Calculated properties

Q: What does DD-r²SCANH with spin-orbit coupling give for GaRh3O6 [R3]?
A: The E_g^dir − E_g (DD-r2SCANH) is 0.16 eV.

Task: estimate the DD-r²SCANH with spin-orbit coupling result for AgIF₄ [I4/mcm, tetragonal].
Answer: E_g^dir − E_g (DD-r2SCANH) 0.00 eV

Q: What does DD-r²SCANH with spin-orbit coupling give for RbCuS [Cmcm, orthorhombic]?
A: The E_g^dir − E_g (DD-r2SCANH) is 0.42 eV.

Q: What does DD-r²SCANH with spin-orbit coupling give for HgZn(AsO4)(OH) [Pnma]?
A: The E_g^dir − E_g (DD-r2SCANH) is 0.11 eV.

Task: estimate the DD-r²SCANH with spin-orbit coupling result for scheelite-type SrZnF₄.
Answer: E_g^dir − E_g (DD-r2SCANH) 0.00 eV

Task: estimate the DD-r²SCANH with spin-orbit coupling result for strontium aluminum niobate [Fm-3m, cubic].
Answer: E_g^dir − E_g (DD-r2SCANH) 0.00 eV

Q: What does DD-r²SCANH with spin-orbit coupling give for RbAg₃S₂ [P-3m1, trigonal]?
A: The E_g^dir − E_g (DD-r2SCANH) is 0.49 eV.

Q: What does DD-r²SCANH with spin-orbit coupling give for cubic perovskite strontium stannate?
A: The E_g^dir − E_g (DD-r2SCANH) is 0.80 eV.

Task: estimate the DD-r²SCANH with spin-orbit coupling result for Ge3SeS2 [Pnma].
Answer: E_g^dir − E_g (DD-r2SCANH) 0.00 eV

Q: What does DD-r²SCANH give for BeV₂O₆ [C2, monoclinic]?
A: The E_g^dir − E_g (DD-r2SCANH) is 0.06 eV.

Q: What does DD-r²SCANH with spin-orbit coupling give for RbLiIBr [Cmcm]?
A: The E_g^dir − E_g (DD-r2SCANH) is 0.00 eV.

Q: What does DD-r²SCANH with spin-orbit coupling give for La₂BeO₄ [Pnma, orthorhombic]?
A: The E_g^dir − E_g (DD-r2SCANH) is 0.00 eV.